First-principles data

Task: estimate the SevenNet-l3i5 (machine-learned potential) result for MnNi2 (I4/mmm) (remark: not the ground state; without LO-TO splitting).
Answer: top optical phonon 327 cm⁻¹

Q: What does DFT-LDA give for PbSi3CGe3 (Pmm2) (remark: doubtful: it includes the strain energy of another functional's geometry)?
A: The energy of formation is 0.29 eV per atom.

Task: estimate the GGA-PBEsol result for GaAl4P2Sb3 (R3m) (remark: doubtful: the gap is so narrow that the bands may be inverted).
Answer: mean electron mass 0.38 electron masses

Q: What does HSE06@PBE give for cubic perovskite rubidium germanium iodide (pressure: 2 GPa)?
A: The computed band gap is 0.77 eV.